LAK + Boltzmann transport with a constant mean free path predicts that Ca2Ag7 (Cmcm, orthorhombic) (r2SCAN structure, axes b < a < c) (remark: the same calculation in r2SCAN missed its lab check) has an apparent carrier concentration from the magnitude of the mean Hall coefficient at 295 K of 1.57 ×10²² cm⁻³ and a Hall mobility per nm of mean free path at 295 K of 2.42 cm2/V·s. LAK + Boltzmann transport with a constant mean free path predicts that C15 ZrMo2 (r2SCAN structure) (remark: the same calculation in r2SCAN missed its lab check) has an apparent carrier concentration from the magnitude of the mean Hall coefficient at 295 K of 49.7 ×10²² cm⁻³ and a Hall mobility per nm of mean free path at 295 K of 0.102 cm2/V·s. r2SCAN + Boltzmann transport with a constant mean free path gives full-Heusler ScNi2Sn (r2SCAN structure) (remark: this method missed its lab check) an apparent carrier concentration from the magnitude of the mean Hall coefficient at 295 K of 3.09 ×10²² cm⁻³ and a Hall mobility per nm of mean free path at 295 K of 1.55 cm2/V·s. r2SCAN + Boltzmann transport with a constant mean free path gives LaB6 (Pm-3m) (r2SCAN structure) (remark: this method missed its lab check) an apparent carrier concentration from the magnitude of the mean Hall coefficient at 295 K of 4.27 ×10²² cm⁻³ and a Hall mobility per nm of mean free path at 295 K of 0.884 cm2/V·s. PBEsol + Boltzmann transport with a constant mean free path predicts that CuAuSn (I4/mmm, tetragonal) (r2SCAN structure) (remark: the same calculation in r2SCAN missed its lab check) has an apparent carrier concentration from the magnitude of the mean Hall coefficient at 295 K of 18.6 ×10²² cm⁻³ and a Hall mobility per nm of mean free path at 295 K of 0.310 cm2/V·s. HSE06 + Boltzmann transport with a constant mean free path predicts that Ni2HfSb (P6_3/mmc, hexagonal) (r2SCAN structure) (remark: the same calculation in r2SCAN missed its lab check; so anisotropic that a polycrystal's value can lie far from the mean) has an apparent carrier concentration from the magnitude of the mean Hall coefficient at 295 K of 1.81 ×10²² cm⁻³ and a Hall mobility per nm of mean free path at 295 K of 2.21 cm2/V·s. HSE06 + Boltzmann transport with a constant mean free path predicts that Os2Al3 (I4/mmm, tetragonal) (r2SCAN structure) (remark: the same calculation in r2SCAN missed its lab check; so anisotropic that a polycrystal's value can lie far from the mean) has an apparent carrier concentration from the magnitude of the mean Hall coefficient at 295 K of 2.16 ×10²² cm⁻³ and a Hall mobility per nm of mean free path at 295 K of 1.63 cm2/V·s. LAK + Boltzmann transport with a constant mean free path predicts that MoZn7 (Fm-3m) (r2SCAN structure) (remark: the same calculation in r2SCAN missed its lab check) has an apparent carrier concentration from the magnitude of the mean Hall coefficient at 295 K of 2.41 ×10²² cm⁻³ and a Hall mobility per nm of mean free path at 295 K of 1.67 cm2/V·s.